First-principles data

We ran r²SCAN+rVV10 on the etch step F2(g) → F (on a further Si and a further Si) + F (on a further Si), with the surface's Si-Si parted (the first reaction of F2 near the Si-O back bond of (*O)2(*SiF)SiF; O inserted in two of its back bonds) on Si(100)-(2×1), with one F on each dimer atom (1.18 nm² cell) (remark: its k-points omit Γ, so the gap may be too wide) and found that its slab valence band maximum (VBM) including surface states, relative to vacuum, before reaction is -6.79 eV and its vacuum-referenced lowest unoccupied eigenvalue of the slab prior to the step is -5.24 eV.
When a full inhibitor layer of benzoic acid (bound by PhCOOH + OH* → C7H5O2* + H2O) on amorphous SiO2 with 4.1 OH per nm² (1.45 nm² cell, 3.4 molecules per nm²) is calculated with r²SCAN+rVV10 (remark: one patch of a glass that a learned potential made; the slab has a lower form), the slab highest occupied molecular orbital (HOMO) energy, E − E_vac is -5.95 eV and the conduction-band edge of the slab with respect to the vacuum level is -2.15 eV.
When an inhibitor layer of butylamine (bound by BuNH2 → C4H11N*) on amorphous Si3N4 with surface densities of 4.3 NH2 and 4.3 NH per nm² (in-plane cell area 1.16 nm², areal density of 0.9 molecules/nm²) is calculated with r²SCAN+rVV10 (remark: one patch of a glass that a learned potential made; sensitive to the site; the slab has a lower form), the slab highest occupied molecular orbital (HOMO) energy, E − E_vac is -4.22 eV and the conduction-band edge of the slab with respect to the vacuum level is -0.51 eV.